Calculated properties

- Al8Cu2PtRu (C2, #5), biaxially strained by +1% in the (001) plane: GGA-PBE a-axis length 8.020 angstrom, b-axis lattice constant 6.105 angstrom, c 7.798 angstrom, density 5.662 g/cc, avg. NN distance rNN 2.553 angstrom, minimum first-shell distance around Cu 2.514 angstrom
- O2Si (Pna2_1, #33): GGA-PBE (remark: doubtful) hole conductivity effective mass (directional harmonic mean) 2.325 m_e
- Sn3Ge2C (P3m1), -3.6% biaxial strain in the (0001) plane: rev-vdW-DF2 a-axis length 3.410 angstrom, c 13.12 angstrom, density 6.453 g/cc, avg. NN distance rNN 2.368 angstrom, minimum first-shell distance around Ge 1.911 angstrom, maximum distance from Ge to its first-shell neighbors 2.810 angstrom
- Cd2MnO4Zn (P3m1, #156): PW91 theoretical electronic band gap 0.00 eV
- HfTi2V3N6 (C2/m), -1% uniaxial strain along [001]: r²SCAN maximum distance from Ti to its first-shell neighbors 2.143 angstrom, avg. transverse strain εT 0.204 %
- NbO4Zr (P-4m2, #115): GGA-PBE a-axis length 3.594 angstrom, c 5.174 angstrom, density 6.166 g/cc, avg. NN distance rNN 2.059 angstrom
- B4InN5 (R3m, #160), constrained to the GaB4N5 lattice: GFN1-xTB (tight binding) density of states N(E) averaged over approximately EF ± 0.2 eV 0.395 states/eV per atom
- N3Nb2Ta (P2/m, #10): AM05 theoretical electronic band gap 0.00 eV
- O8Ta3W (Pmmm, #47), constrained to the WV3O8 lattice: GGA-PBE avg. NN distance rNN 1.922 angstrom, average distance from the Ta site to its 6 nearest neighbors 1.970 angstrom
- CGeSi4 (Imm2, #44), uniaxially strained by +2% along [001], zero transverse strain: LDA avg. NN distance rNN 2.181 angstrom, minimum first-shell distance around Ge 2.125 angstrom, maximum distance from Ge to its first-shell neighbors 2.341 angstrom
- AlNZr (P31m, #157): MACE-MPA-0 (machine-learned potential) compression modulus 156 GPa
- AlCu2InO4 (C2/m, #12): GGA-PBEsol atomic volume 11.8 Å3/atom
- S2Ti (P-3m1, #164): vdW-DF-cx theoretical electronic band gap 0.00 eV; vs expt.: band gap = 0.17 eV (1T)
- K2MgZrO4 (F-43m): MACE-MPA-0 (machine-learned potential) min. optical phonon freq. at Γ (imag. as negative) -161.1 cm^-1
- Ge2MnMo (P2_1, #4): GGA-PBE atomic volume 14.9 Å3/atom
- GePd2 (P6_3/mmc, #194), P = 4.5 GPa: r²SCAN a-axis length 4.255 angstrom, c 5.580 angstrom, density 10.84 g/cc, avg. NN distance rNN 2.568 angstrom, average distance from the Pd site to its first coordination shell 2.775 angstrom; vs expt.: GePd2 (Fe2P type, P-62m) at ambient pressure: density = 10.69 g/cm³ (X-ray density)
- In3N7Sc4 (Cm, #8): PET-OMat-S (machine-learned potential) (remark: without LO-TO splitting) ω_max(Γ) 562 cm^-1
- F6NiZr (Fm-3m, #225): GGA-PBE min. optical phonon freq. at Γ (imag. as negative) -28.67 cm^-1
- Ba2O6SnTi (Amm2, #38), uniaxially strained by +2.4% along [001], zero transverse strain: GGA-PBEsol electron effective mass m* 0.45 m_e
- CNRuTa (P3m1, #156): GGA-PBEsol density 12.18 g/cc, avg. NN distance rNN 2.077 angstrom, a-axis length 2.933 angstrom, c 5.638 angstrom, average distance from the Ru site to its 6 nearest neighbors 2.211 angstrom
- O4TiZr (P2_1/m, #11), P = 2.5 GPa: PET-OMat-S (machine-learned potential) atomic volume 11.0 Å3/atom
- LuNbO8Si2 (I-4m2, #119), biaxially strained by +3.6% in the (100) plane: MACE-MPA-0 (machine-learned potential) atomic volume 11.8 Å3/atom
- CdMnO2 (R-3m, #166): GGA-PBEsol avg. Fermi velocity vF 2.387 10⁵ m/s, maximum site-projected spin moment 4.336 μ_B
- MoSe4W, two-dimensional crystal: PET-OMat-S+D3(BJ) (machine-learned potential) min. optical phonon freq. at Γ (imag. as negative) 101.7 cm^-1
- Br5Cs3Zn (I4/mcm, #140): PBEsol+U theoretical electronic band gap 3.64 eV
- BiS6Sb3, two-dimensional crystal: GGA-PBE (remark: doubtful) E_vac − E_VBM 6.01 eV
- C2SiTi (Cm, #8), biaxially strained by +0.8% in the (001) plane: GGA-PBE hole conductivity effective mass (directional harmonic mean) 0.888 m_e, elastic strain energy 1.566 meV/atom, mean in-plane stress σ∥ (positive = tensile) 2.636 GPa
- Ge4SSe2Te (Pm, #6), biaxially strained by -2% in the (001) plane: rev-vdW-DF2 theoretical direct band gap 0.598 eV
- S4SnZr (P2/m, #10), uniaxially strained by +1% along [001]: PBE+D3(BJ) maximum distance from S to its first-shell neighbors 2.649 angstrom, avg. transverse strain εT -0.262 %
- Ga3AlAs4 (P3m1), -1.5% uniaxial strain along [0001]: GGA-PBEsol avg. transverse strain εT 0.290 %
- Hf3Si2W (C2, #5): PET-MAD-S 1.6 (machine-learned potential) atomic volume 17.2 Å3/atom
- Co2CuTa (P4/mmm, #123): GGA-PBEsol a-axis length 3.784 angstrom, c 3.332 angstrom, density 12.61 g/cc, avg. NN distance rNN 2.521 angstrom